First-principles data

r2SCAN+rVV10 run on LaPt (Cmcm, orthorhombic) finished: formation energy from the elements = -1.24 eV per atom; vs lab value: formation enthalpy -199 kJ/mol (298 K, high temperature calorimetry)
DFT-r2SCAN run on MgPt7 (Fm-3m), (331) surface finished: specific surface energy = 1.89 J m-2
DFT-HSE06 run on BaCaGe (Pnma, orthorhombic) finished: computed electronic band gap = 0.67 eV
DFT-r2SCAN run on Lu₂Cu₂Sn(110) surface (P4/mbm, tetragonal) finished: specific surface energy = 1.38 J m-2